Simulation summary

r2SCAN + spin-orbit coupling predicts that electrons in CuSiAsS in R3m (remark: The undoped crystal's own electrons and holes change the coefficient by 10 μV/K or more up to 10¹⁹ per cm³ at 600 K and up to 10¹⁹ at 900 K, and the second set's often at heavier doping and lower temperature too. Those values hang on the gap, and on giving electrons and holes the same relaxation time. r2SCAN usually makes a gap too narrow. HSE06 gives these bands a gap of 0.99 eV) has a maximum power factor divided by relaxation time at 300 K of 16 ×10¹⁰ W/(m K² s), a maximum power factor divided by relaxation time at 600 K of 58 ×10¹⁰ W/(m K² s) and a maximum power factor divided by relaxation time at 900 K of 110 ×10¹⁰ W/(m K² s). r²SCAN predicts that AgGeRhS₄ in Imma, #74 (remark: without LO-TO splitting) has a highest Γ-point phonon frequency of 410 cm^-1. HSE06 + spin-orbit coupling predicts that holes in SrO in Pm-3m has a maximum power factor divided by relaxation time at 300 K of 30 ×10¹⁰ W/(m K² s), a maximum power factor divided by relaxation time at 600 K of 83 ×10¹⁰ W/(m K² s) and a maximum power factor divided by relaxation time at 900 K of 120 ×10¹⁰ W/(m K² s). r²SCAN predicts that CaGeO₆Se in P3̄1c, #163 (at 600 K) has a κ_L along a in a single 100 nm grain of 6.2 W m⁻¹ K⁻¹, a single-grain lattice thermal conductivity κ_l (b axis, 100 nm grain) of 6.2 W m⁻¹ K⁻¹ and a c-axis lattice thermal conductivity of a single 100 nm grain of 2.5 W m⁻¹ K⁻¹. r2SCAN+rVV10 predicts that BN in Fmm2 has a % change in a per 1% change in cell volume of 0.03, an axial strain ε_b (%) at a volume strain of 1% of 0.94 and a percent expansion of the c axis for 1% volume expansion of 0.04. r²SCAN gives Cu₃Nb₂O₈ in P1̄, #2 a root mean square displacement (RMSD) of Cu along the crystallographic a axis at 298 K of 0.076 Å, a √⟨u_b²⟩ of Cu at 298 K of 0.069 Å, a root-mean-square displacement of copper along the c axis at 298 K of 0.092 Å, a root mean square displacement (RMSD) of Nb along the crystallographic a axis at 298 K of 0.062 Å, a √⟨u_b²⟩ of Nb at 298 K of 0.063 Å and a root-mean-square displacement of niobium along the c axis at 298 K of 0.074 Å. HSE06 + spin-orbit coupling gives valence-band holes in B₂MgO₆Sr₂ in R3̄m, #166 a S (300 K, doping 1e+18 cm⁻³) of 547 uV/K, a S (300 K, doping 1e+19 cm⁻³) of 350 uV/K, a S (300 K, doping 1e+20 cm⁻³) of 166 uV/K and a S (300 K, doping 1e+21 cm⁻³) of 47 uV/K. r²SCAN gives BaO₃S in Pm, #6 a RI for light linearly polarised in the direction θ = 9° (from z), φ = 0° (from x) of 1.695, a RI for light linearly polarised in the direction θ = 81° (from z), φ = 180° (from x) of 1.714 and a n (E ∥ b) of 1.735. r2SCAN and HSE06 gives Ca₂O₈Ru₃ in C2/m, #12 a maximum polar-mode LO frequency ω_LO of 708 cm^-1. r²SCAN predicts that Ag₂AlGaO₄ in P3̄m1, #164 has an average self-force constant of Ag of 150 N/m, an average self-force constant of Ga of 296 N/m, an average self-force constant of Al of 277 N/m and an average self-force constant of O of 239 N/m. r²SCAN predicts that Ba₃PSb in P2₁/c, #14 has a hole Fröhlich coupling constant of 3.3 and a Fröhlich α for electrons of 1.7. r2SCAN+rVV10 predicts that MnO₈Pt₃ in R3̄m, #166 (at 600 K) has a frequency at 50% cumulative lattice thermal conductivity of 86 cm^-1 and a frequency at 90% cumulative lattice thermal conductivity of 184 cm^-1.